{"compound": "Co4Ga3Sn", "space_group": "R-3m", "system": "Si substituting for Sn, 1 in 4", "method": "r2SCAN+rVV10", "remark": "doubtful", "net spin moment of the cell [μB]": 8.525}
{"compound": "Cs2SiH6", "space_group": "Fm-3m, #225", "system": "aluminum atom occupying a silicon lattice site (AlSi), 1 in 8", "method": "r2SCAN meta-GGA", "net spin moment of the cell [μB]": 1, "largest spin moment on one atom [μB]": 0.113}